Computed values

Formula & Space group & Case & Functional & Remark & Result \\
\hline
Au6Sn2Bi & C2/c & (001) surface, 3.5 Å film & r2SCAN+D3(BJ) & - & mean density of states in a window of roughly ±0.2 eV centred on E$_{F}$ 0.464 states/eV per atom \\
Sr$_{3}$Ca$_{4}$Zn & P4/mmm & neutral point defect Ca$_{Sr}$ (site 1 of 2), 32-atom cell, from the pure elements & HSE & doubtful: it includes the strain energy of another functional's geometry & E$_{form}$ -0.1 eV \\
La$_{3}$Ni$_{4}$In$_{2}$ & C2/m & - & PET-OMat-S (machine-learned potential) & - & isotropic shear modulus μ (Hill approximation) 19.16 GPa; Hill-averaged Young's modulus 52.81 GPa; highest Gamma-point phonon wavenumber of the calculated cell 207.7 cm⁻¹; ν (Hill average) 0.378; v$_{L}$ (polycrystal) 3.603 km/s; v$_{t}$ (polycrystal) 1.594 km/s \\
Ti$_{5}$CrC$_{2}$N$_{4}$ & P1 & - & PBEsol+DMFT & - & largest long-lived d-shell local moment in the paramagnetic state 1.732 Bohr magnetons; maximum short-time (τ = 0) d-shell moment 2.410 Bohr magnetons \\